{"formula": "amorphous SiO2 of low density", "case": "one Xe atom, at one cell's bottleneck, in a ring of 9 Si and 9 O atoms, centred 2.69 Å from the nearest atom of the undisturbed glass, closest contact Xe to O 3.06 Å, at the transition state", "xc": "r²SCAN+rVV10", "remark": "the glass is a bond-switching model; the top is approximate, as no saddle converged", "harmonic wavenumber of the guest with the glass held still (highest mode) [cm-1]": 100, "harmonic wavenumber of the guest with the glass held still (2nd highest mode) [cm-1]": 60}